DFT results

Compound, System, Functional, Remark, Binding energy E_b of the titanium 2p3/2 level with respect to the vacuum level of the surface without adsorbates (calibrated to one measured line) [eV]
"InGaZnO4 (amorphous, 6.9 surface OH per nm²)", "Ti atom (in C6H15O3Ti; bonded to 3 O, and to 2 O of the surface) of the adsorbed product of the step O-Ti(OiPr)3* + H2O → O-Ti(OH)(OiPr)2* + iPrOH (earlier: Ti(OiPr)4 binds at O-H and loses OiPr as iPrOH), adsorbed at an areal density of 0.86/nm²", r2SCAN ΔSCF on r2SCAN+rVV10 geometries, "its lab check passed, but had no case like this; one small patch, and a learned potential made the glass; the surface is metastable, as it has a lower form; its calibration, in a metal, may not carry over; the product may have lower forms; less sure for a transition metal in a compound", 462.23
"hydroxylated β-Ga2O3(010), with 5.8 terminal OH and 5.8 bridging OH per nm²", "Ti atom (in C9H21O3Ti; bonded to 3 O, and to 3 O of the surface) of the adsorbed product of the step O-H* + Ti(OiPr)4 → O-Ti(OiPr)3* + iPrOH, coverage 0.73 per nm²", PBEsol ΔSCF on r2SCAN+rVV10 geometries, "its lab check passed, but had no case like this; its calibration, in a metal, may not carry over; the product may have lower forms; less sure for a transition metal in a compound", 462.50